At the r2SCAN meta-GGA level, orthorhombic GaLa₃Zn₂ (space group Cmmm) shows an elastic stiffness C11 of 91.2 GPa, an elastic stiffness C12 of 22.2 GPa, an elastic stiffness C13 of 39.1 GPa, an elastic stiffness C22 of 88.1 GPa, an elastic stiffness C23 of 36.5 GPa and an elastic stiffness C33 of 67.6 GPa.
According to r2SCAN meta-GGA, rhombohedral Ga₄NiRh₂Y (space group R3̄m) has a n(Ga 4s) per atom summed over filled states of 1.1, a barycentre of the filled part of the Ga 4s band referenced to the Fermi energy of -7.28 eV, a n(Ga 4p) per atom summed over filled states of 2.2 and a barycentre of the filled part of the Ga 4p band referenced to the Fermi energy of -3.81 eV.
At the r2SCAN meta-GGA level, monoclinic AsP₃S₂Sc₆ (space group C2/m) shows a ħω_p of 4.27 eV, a Fermi velocity v_F (rms) of 6.88 ×10⁵ m/s, a ρ_0λ product of 19.1 ×10⁻¹⁶ Ω m², a lowest plasma frequency ω_p of 4.09 eV, a plasma frequency along the direction where it is highest of 4.37 eV and a best-axis ρλ of 18.1 ×10⁻¹⁶ Ω m².
According to r2SCAN meta-GGA, orthorhombic Ni₄Sc₂Si₄Y (space group Immm) has a g(E_F) of 0.38 per eV per atom.
According to r2SCAN meta-GGA, monoclinic LaC₂ (lanthanum carbide) (space group C2/c) has a distance between nearest carbon atoms of 1.28 Å and a shortest La–C bond length of 2.59 Å.
According to r2SCAN meta-GGA, rhombohedral Ca₂GeIr₃ (space group R3̄m) has a Ca 3d partial density of states at the Fermi level per eV per Ca atom of 0.13, an Ir 5d partial density of states at the Fermi level per eV per Ir atom of 0.81, a Ge 4s partial density of states at the Fermi level per eV per Ge atom of 0.087 and a Ge 4p partial density of states at the Fermi level per eV per Ge atom of 0.27.
At the r2SCAN meta-GGA level, cubic Ca₃Pt₄Sn₄ (space group I4̄3m) shows a n(Pt 5d) per atom summed over filled states of 9.2, a barycentre of the filled part of the Pt 5d band referenced to the Fermi energy of -3.66 eV, a n(Sn 5s) per atom summed over filled states of 1.6, a barycentre of the filled part of the Sn 5s band referenced to the Fermi energy of -8.02 eV, a n(Sn 5p) per atom summed over filled states of 3.2 and a barycentre of the filled part of the Sn 5p band referenced to the Fermi energy of -3.26 eV.
At the r2SCAN meta-GGA level, orthorhombic B₄MgOs₃ (space group Cmcm) shows an enthalpy of formation of -0.3 eV per atom.
According to r2SCAN shifted to the HSE06 gap, monoclinic Cl₃Ho₅O₁₀Te₂ (space group C2/m) has a zero-frequency electronic refractive index of 1.96, a high-frequency dielectric constant of 3.82, an index of refraction n for 589 nm light of 2.00, a long-wavelength Δn of 0.088, a Δn(589 nm) of 0.097 and an Abbe number of 34.
At the r2SCAN meta-GGA level, rhombohedral CuPdYZn (space group R3m) shows a shortest Cu–Zn bond length of 2.52 Å, a shortest Pd–Zn bond length of 2.58 Å and a shortest Y–Cu bond length of 2.82 Å.
According to r2SCAN meta-GGA, monoclinic Ag₅Pd₂ (space group C2/m) has an elastic stiffness C44 of 55.9 GPa, an elastic stiffness C55 of 33.2 GPa, an elastic stiffness C66 of 55.5 GPa, an elastic stiffness C15 of -18.4 GPa, an elastic stiffness C25 of -0.7 GPa and an elastic stiffness C35 of 18.6 GPa.
According to r2SCAN meta-GGA, BaGaTaO5 (space group C2/c) has a calculated slope of the minimum direct gap vs. ln(V/V_0) of -3.57 eV and a B of 118 GPa.
According to r2SCAN+U, YbCu3Mn4O12 (space group Im-3) has a magnetic polarization J of 0.55 T and a spin polarization of the density of states at the Fermi level of 100 %.
At the r2SCAN meta-GGA level, the 237Np Mössbauer spectrum of triclinic Cl₁₂Np₂Tl₅ (space group P1) shows a mean isomer shift δ with respect to NpAl₂ of 13 mm/s.
According to r2SCAN meta-GGA, the 119Sn Mössbauer spectrum of orthorhombic Cd₃Sn₃Th₂ (space group Pmmm) has an average Mössbauer isomer shift (IS) referenced to CaSnO₃ or SnO₂ of 2.25 mm/s.
At the r2SCAN meta-GGA level, orthorhombic LuNi (space group Pnma) shows an Im ε_inter at ħω = 3 eV of 13 and an Im ε_inter at ħω = 5 eV of 4.5.
At the r2SCAN meta-GGA level, Ta4NbIn (space group C2/m) shows a DOS at E_F with SOC of 0.72 per eV per atom.
According to r2SCAN meta-GGA, tetragonal Ga₇La₂Ni (space group P4mm) has a n(La 5d) per atom summed over filled states of 2.2, a barycentre of the filled part of the La 5d band referenced to the Fermi energy of -2.61 eV, a n(La 4f) per atom summed over filled states of 0.2, a barycentre of the filled part of the La 4f band referenced to the Fermi energy of -1.62 eV, a n(Ni 3d) per atom summed over filled states of 8.9 and a barycentre of the filled part of the Ni 3d band referenced to the Fermi energy of -1.91 eV.
According to r2SCAN meta-GGA, Y4Ru3Pt (space group Pmmm) has a reflectance at 450 nm of 38 %, a reflectance at 550 nm of 45 %, a reflectance at 633 nm of 54 % and a reflectance at 650 nm of 56 %.
According to r2SCAN meta-GGA, K2Li2IrO4 (space group C2/m) has an atomic volume of 12 Å^3/atom.
According to r2SCAN+U, BaGd2Mn2O7 (space group P42/mnm) has a net spin moment of 0.0 μB per atom.
According to r2SCAN meta-GGA, rhombohedral AlBiMg₂O₆ (space group R3) has a shortest Al–O bond length of 1.89 Å, a shortest Mg–O bond length of 2.02 Å and a shortest Bi–O bond length of 2.07 Å.
At the r2SCAN+rVV10 level, orthorhombic CoLa₅Sb₂ (space group Pbam) shows an average partial charge on lanthanum by Bader partitioning of 1.07 e, an average partial charge on cobalt by Bader partitioning of -1.81 e and an average partial charge on antimony by Bader partitioning of -1.77 e.
At the r2SCAN meta-GGA level, La2NiPd3Al4 (space group P-4m2) shows an Im ε_inter at ħω = 0.5 eV of 93, an Im ε_inter at ħω = 0.75 eV of 51, an Im ε_inter at ħω = 1 eV of 33, an Im ε_inter at ħω = 1.25 eV of 24, an Im ε_inter at ħω = 1.5 eV of 18 and an Im ε_inter at ħω = 2 eV of 11.